DFT results

Calculations on Cd_{Co} in B20 CoSi with DFT-PBEsol (remark: not checked against measurements) yield a trace of the relaxation volume tensor of 11.6 Å³, a strain derivative of the formation energy under tensile biaxial strain in the (001) plane of -212 meV/% and a formation energy change per unit tensile strain under [100] uniaxial stress of -76 meV/%.